First-principles data

[r2SCAN] hexagonal Ru (P63/mmc, #194), Cu-F complex (substitutional Cu and off-center substitutional F on two Ru sites), 96-site supercell, pair separation 3.19 Å, lattice-site separation 2.65 Å, no common host neighbors, F coordinated by 3 Ru: d_min(F-Ru) = 2.18 Å, displacement of F from the ideal lattice site = 0.68 Å